Computed values

Calculations on the step Rh(acac)(CO)2* → Rh(CH3C(O)CHC(CH2)O)(CO)2* + H* on the (111) surface of rhodium precovered with 7.6 CO species per square nanometre (1.57 nm² cell, acac: acetylacetonate) with rev-vdW-DF2 (remark: this method missed its lab check on clean surfaces' barriers; the barrier may be far too high, as the path may not begin at the reactant's lowest pose) yield an activation barrier from the adsorbed reactant of 0.95 eV, an energy of the transition state relative to the gas-phase reactant of -1.43 eV and an energy of the transition state less that on the clean surface, both relative to the gas of 1.49 eV.